DFT results

tetragonal SrPbBi2TiNb2O12 [I4mm]
functional: r2SCAN meta-GGA
electron effective mass: 0.48 m_0

monoclinic Li2In2TeSe3 [C2]
functional: r2SCAN+rVV10
electron effective mass: 0.26 m_0

Cs2LiPuI6 [C2/m]
functional: r2SCAN+rVV10
electron effective mass: 30.00 m_0

cubic Fr2PmAgBr6 [Fm-3m]
functional: r2SCAN+rVV10
electron effective mass: 0.55 m_0

C5H6AgN3O3 [P1]
functional: r2SCAN+rVV10
electron effective mass: 3.10 m_0

MnSn3(PO4)4 [Pm]
functional: r2SCAN+U
electron effective mass: 0.93 m_0

monoclinic CsTl3In2Cl6 [C2/m]
functional: r2SCAN+rVV10
electron effective mass: 0.54 m_0

rhombohedral CdPaCl6 [R-3]
functional: r2SCAN+rVV10
electron effective mass: 3.70 m_0

triclinic C9H14N2O2S2 [P-1]
functional: r2SCAN+rVV10
electron effective mass: 3.30 m_0

LiBa4W2N7 [P2/c]
functional: r2SCAN meta-GGA
electron effective mass: 1.30 m_0

monoclinic K2Cu2NpTe4 [C2/m]
functional: r2SCAN+rVV10
electron effective mass: 3.10 m_0

orthorhombic Cs2BeTiS4 [Fddd]
functional: r2SCAN+rVV10
electron effective mass: 1.70 m_0

rhombohedral Zn3Al2S6 [R3]
functional: r2SCAN meta-GGA
electron effective mass: 0.25 m_0

C5H8N10 [P21]
functional: r2SCAN+rVV10
electron effective mass: 18.00 m_0

KInAs2O7 [P-1]
functional: r2SCAN meta-GGA
electron effective mass: 0.46 m_0

monoclinic KTaSiO5 [C2/c]
functional: r2SCAN meta-GGA
electron effective mass: 1.40 m_0